{"formula": "NbWSSe3", "sg": "P3m1", "case": "point defect Se_S^0, 24-atom cell, from the pure elements", "xc": "PET-OMAD-S (machine-learned potential)", "remark": "doubtful: it includes the strain energy of another functional's geometry", "defect formation energy [eV]": 0.35}
{"formula": "ScGe2SbTe5", "sg": "P3m1", "case": "point defect Ge_Te^0 (next to 3 Sc), 36-atom cell, from the pure elements", "xc": "DFT (LDA)", "remark": "doubtful: it includes the strain energy of another functional's geometry", "defect formation energy [eV]": 3.12}
{"formula": "rutile SnO2", "sg": "P42/mnm", "case": "neutral O vacancy, 24-atom cell, Sn-rich", "xc": "PET-OMat-S (machine-learned potential)", "defect formation energy [eV]": 1.51}
{"formula": "Al3GaP4", "sg": "Cm", "case": "point defect Va_Al^0 (site 1 of 3), 32-atom cell, from the pure elements", "xc": "SevenNet-0 (machine-learned potential)", "defect formation energy [eV]": 3.42}
{"formula": "SnSi4C5", "sg": "I-4m2", "case": "point defect Si_C^0 (site 1 of 3), 50-atom cell, from the pure elements", "xc": "DFT-PBE", "defect formation energy [eV]": 3.16}
{"formula": "Al3PAsSb", "sg": "P3m1", "case": "point defect O_i^0, 24-atom cell, from the pure elements", "xc": "DFT-PBEsol", "remark": "doubtful", "defect formation energy [eV]": -2.45}
{"formula": "InAl2N3", "sg": "P3m1", "case": "point defect Va_Al^0 (site 4 of 4), 48-atom cell, from the pure elements", "xc": "DFT-PBEsol", "defect formation energy [eV]": 8.18}
{"formula": "Pb4C3Ge", "sg": "P-4m2", "case": "point defect Va_Pb^0 (next to 4 C), 32-atom cell, from the pure elements", "xc": "DFT-r2SCAN", "defect formation energy [eV]": 4.01}
{"formula": "Al3InN4", "sg": "Pm-3m", "case": "neutral O interstitial, 32-atom cell, from the pure elements", "xc": "revTPSS", "remark": "doubtful: it includes the strain energy of another functional's geometry", "defect formation energy [eV]": 0.30}
{"formula": "GaAs", "sg": "Cmc2_1", "case": "point defect H_i^0, under +1% of biaxial strain in the (10-10) plane, 32-atom cell, As-rich", "xc": "PET-OMat-S (machine-learned potential)", "defect formation energy [eV]": 1.23}
{"formula": "GeSi4C4Sn", "sg": "Cm", "case": "point defect Va_Si^0 (site 3 of 4), 30-atom cell, from the pure elements", "xc": "MACE-MPA-0 (machine-learned potential)", "defect formation energy [eV]": -0.83}
{"formula": "GeSiO4", "sg": "C222_1", "case": "point defect Ge_Si^0, 24-atom cell, from the pure elements", "xc": "DFT (LDA)", "remark": "doubtful: it includes the strain energy of another functional's geometry", "defect formation energy [eV]": 3.78}
{"formula": "In2TeSe", "sg": "Pmn21", "case": "neutral Se-on-Te antisite (site 1 of 2), 32-atom cell, from the pure elements", "xc": "MACE-MPA-0+D3(BJ) (machine-learned potential)", "defect formation energy [eV]": -0.43}
{"formula": "In2GaAlP4", "sg": "P3m1", "case": "point defect Al_P^0 (next to 1 Al and 3 In), 32-atom cell, from the pure elements", "xc": "DFT-PBEsol", "defect formation energy [eV]": 2.73}
{"formula": "CsKH2F4", "sg": "I422", "case": "point defect K_Cs^0, under -1.5% of biaxial strain in the (001) plane, 32-atom cell, from the pure elements", "xc": "MACE-MPA-0 (machine-learned potential)", "defect formation energy [eV]": -0.35}
{"formula": "BiSbSeTe2", "case": "neutral Te vacancy (next to 2 Bi and 1 Sb) in a sheet, 20-atom cell, from the pure elements", "xc": "DFT-PBEsol", "defect formation energy [eV]": 1.33}
{"formula": "K2OsBr6", "sg": "Fm-3m", "case": "point defect Va_Os^0, 36-atom cell, from the pure elements", "xc": "DFT-PBE", "remark": "doubtful: it includes the strain energy of another functional's geometry", "defect formation energy [eV]": 2.86}
{"formula": "defect chalcopyrite CdGa2Se4", "sg": "I-4", "case": "neutral Ga-on-Cd antisite, under +3% of biaxial strain in the (001) plane, 35-atom cell, from the pure elements", "xc": "DFT (LDA)", "remark": "doubtful: it includes the strain energy of another functional's geometry", "defect formation energy [eV]": 0.91}
{"formula": "HfTe2", "case": "point defect Te_Hf^0 in a sheet, 36-atom cell, Hf-rich", "xc": "DFT (LDA)", "remark": "doubtful: it includes the strain energy of another functional's geometry", "defect formation energy [eV]": 4.38}
{"formula": "CaPd3O4", "sg": "Pm-3n", "case": "point defect Va_Ca^0, 32-atom cell, from the pure elements", "xc": "SCAN", "remark": "doubtful: it includes the strain energy of another functional's geometry", "defect formation energy [eV]": 6.83}
{"formula": "fcc Ir", "sg": "Fm-3m", "case": "neutral N interstitial, 27-atom cell, from the pure elements", "xc": "DFT-PBEsol", "defect formation energy [eV]": 3.39}
{"formula": "K2TaNbO6", "sg": "P4/mmm", "case": "neutral O vacancy (next to 2 Nb), 30-atom cell, from the pure elements", "xc": "SevenNet-l3i5 (machine-learned potential)", "defect formation energy [eV]": 4.83}
{"formula": "NbTi3O8", "sg": "Cmmm", "case": "point defect Va_Ti^0 (site 2 of 2), 24-atom cell, from the pure elements", "xc": "AM05", "remark": "doubtful: it includes the strain energy of another functional's geometry", "defect formation energy [eV]": 9.27}
{"formula": "In6PAs4Sb", "sg": "Pm", "case": "neutral In vacancy (next to 2 As and 2 P), 24-atom cell, from the pure elements", "xc": "DFT-PBEsol", "remark": "doubtful: it includes the strain energy of another functional's geometry", "defect formation energy [eV]": 3.54}
{"formula": "Ta3NbSi4C8", "sg": "I-4m2", "case": "point defect Va_Ta^0 (site 2 of 2), 32-atom cell, from the pure elements", "xc": "PET-OMat-S (machine-learned potential)", "defect formation energy [eV]": 2.80}
{"formula": "Ti2CN", "sg": "P4/mmm", "case": "point defect Va_N^0, 32-atom cell, from the pure elements", "xc": "DFT-PBE", "defect formation energy [eV]": 2.65}
{"formula": "HfZr2TiO8", "sg": "I-4", "case": "point defect Va_Zr^0 (4-fold site), 24-atom cell, from the pure elements", "xc": "DFT-PBEsol", "defect formation energy [eV]": 16.79}
{"formula": "Ge3N4", "sg": "I-43d", "case": "point defect F_i^0, 28-atom cell, N-rich", "xc": "DFT-PBE", "defect formation energy [eV]": 1.05}
{"formula": "orthorhombic RuB2", "case": "point defect B_i^0, 24-atom cell, Ru-rich", "xc": "DFT-PBEsol", "defect formation energy [eV]": 3.30}
{"formula": "Zr2Rh", "sg": "I4/mcm", "case": "point defect Va_Rh^0, 24-atom cell, Rh-rich", "xc": "DFT-r2SCAN", "defect formation energy [eV]": 3.06}
{"formula": "In3Ga4P5As2", "sg": "Cm", "case": "point defect As_Ga^0 (site 2 of 4), 28-atom cell, from the pure elements", "xc": "PBE+D3", "remark": "doubtful: it includes the strain energy of another functional's geometry", "defect formation energy [eV]": 2.07}
{"formula": "TiNbMo2", "sg": "C2/m", "case": "point defect Ti_Mo^0, 32-atom cell, from the pure elements", "xc": "DFT-PBE", "defect formation energy [eV]": 0.09}